According to HSE06, ScTiSnN (P-3m1) has a volume per atom of 15.5 Å³/atom.
At the PBEsol level, Sr2SnO4 (P21/c) (-0.8% uniaxial strain along [010]) shows an E_strain of 0.443 meV/atom and a uniaxial stress σ (positive in tension) of -0.931 GPa.
At the PBEsol level, Pb2Ge3HgTe6 (C2/m) (on the lattice of Pb2Sn3HgTe6) shows a near-Fermi-level density of states (DOS, window half-width ≈ 0.4 eV) of 0.364 states/eV per atom.
At the r2SCAN level, TiNb2Al (P4_2/mmc) shows a mass density of 6.308 g/cc, a mean nearest-neighbour (NN) spacing of 2.619 Å, a cell parameter a of 5.114 Å, a unit-cell edge length c of 5.248 Å and a mean Al-site bond distance (CN = 12) of 2.884 Å.
According to r2SCAN, SrPbH2O2ClBr (P3m1) ([11-20] axis strained uniaxially by -0.8%) has a hole eff. mass (directional harmonic avg.) of 1.857 mₑ, an E_strain of 0.220 meV/atom and a uniaxial stress σ (positive in tension) of -0.343 GPa.
According to PBEsol, Sc4CoRh5Sn4 (Pm) (remark: doubtful: the average over energy may be far from the value at the Fermi level itself, and can even change the other way) has a near-Fermi-level density of states (DOS, window half-width ≈ 0.4 eV) of 0.480 states/eV per atom.
At the HSE06 level, Nb3VCr2Co2 (Cmcm) shows a theoretical band-gap energy of 0.00 eV.
At the r2SCAN+D3(BJ) level, Ca2PbCl6 (P-31c) shows a m_e* of 2.82 mₑ.
At the r2SCAN level, HfNiGa (P-62m) shows a near-Fermi-level density of states (DOS, window half-width ≈ 0.2 eV) of 0.281 states/eV per atom.
According to rev-vdW-DF2, cinnabar (HgS) (P3_221) has a theoretical band-gap energy of 1.15 eV. As measured, it has a band gap of 2.1 eV (red HgS).
According to r2SCAN, LaNiRhSn2 (P4/nmm) (under biaxial strain of -3% in the (001) plane) has a theoretical band-gap energy of 0.00 eV.
According to PBEsol, B4NP2As (Pm) has a volume per atom of 10.5 Å³/atom.
At the r2SCAN+rVV10 level, Zr3Ni4Zn2 (C2/m) shows a near-Fermi-level density of states (DOS, window half-width ≈ 0.2 eV) of 0.657 states/eV per atom.
According to r2SCAN, cubic Ba2BiTaO6 (Fm-3m) (external pressure of 5 GPa) has a volume per atom of 15.4 Å³/atom.
According to LDA, LaFe2BiO6 (R-3) (remark: not the ground state) has a highest spin moment of any atom of 4.002 Bohr magnetons.
According to HSE06, CoGeF4 (C2/c) has a theoretical band-gap energy of 4.50 eV.